Computed values

With r2SCAN+rVV10, we obtain for a Pd interstitial defect in Zn3Te2Se [Cc, #9] a single-atom palladium binding energy in the host of -0.93 eV, a change in cell volume induced by one extra palladium atom of 11.3 Å3 and a ΔM_tot of the cell on adding one Pd atom of 0.00 Bohr magnetons.
With r2SCAN+rVV10, we obtain for interstitial Pd in Mg2Sn2As3P [C2] a single-atom palladium binding energy in the host of -0.48 eV, a change in cell volume induced by one extra palladium atom of 8.3 Å3 and a ΔM_tot of the cell on adding one Pd atom of 0.00 Bohr magnetons.
Calculations on a Pd interstitial defect in Ga5CuO8 [F-43m, #216] with r²SCAN (remark: with the framework broken) yield a single-atom palladium binding energy in the host of -3.91 eV.
Calculations on interstitial Pd in YAl3N4 [Cm] with r²SCAN (remark: with the framework broken) yield a single-atom palladium binding energy in the host of -1.77 eV.
With r²SCAN, we obtain for interstitial Pd in La2MgNbO6 [P21/c] a single-atom palladium binding energy in the host of -4.02 eV, a change in cell volume induced by one extra palladium atom of 16.3 Å3 and a ΔM_tot of the cell on adding one Pd atom of -2 Bohr magnetons.